Task: estimate the hybrid DFT (HSE06) result for Te substituting for Se in Pd2Se3 (R-3c) (1 in 24).
Answer: mean density of states in a window of roughly ±0.4 eV centred on EF 0.426 states/eV per atom

Q: What does MACE-MPA-0 (machine-learned potential) give for the (100) surface of Sc2Ti2Sn2O (I4/mmm) (10.3 Å thick film)?
A: The surface energy σ is 1.25 J/m^2.

Q: What does hybrid DFT (HSE06) give for gallium substituting for cadmium (site 3 of 4) in Cd4Zn2SeTe5 (P1) (substitution level 1/8) (remark: doubtful: a missing or small moment may come from starting with too little spin, or none)?
A: The computed maximum bandgap in the neighbourhood of the Fermi energy is 0.595 eV, the M_tot per cell is 0.000 μ_B and the maximum atom-resolved spin moment is 0.000 μ_B.

Task: estimate the BEEF-vdW result for Co substituting for Ni in Ti5Ni4P4 (P-1) (1 in 8) (remark: doubtful: it includes the strain energy of another functional's geometry).
Answer: substitutional energy 0.15 eV

Q: What does DFT (LDA) give for Ti7Al6 (R-3m)?
A: The mean density of states in a window of roughly ±0.4 eV centred on EF is 0.876 states/eV per atom.

Q: What does DFT-PBEsol give for Fe2Zr2CSi2 (C2/m)?
A: The formation energy from the elements is -0.81 eV atom⁻¹.

Q: What does PET-MAD-S 1.6 (machine-learned potential) give for Li substituting for Au (site 1 of 2) in AuAg2 (P-62m) (1 in 9)?
A: The substitutional energy is -0.52 eV.

Q: What does DFT-PBEsol give for the (10-10) surface of ScAgSn (P63mc) (7.9 Å thick film)?
A: The mean density of states in a window of roughly ±0.2 eV centred on EF is 0.749 states/eV per atom.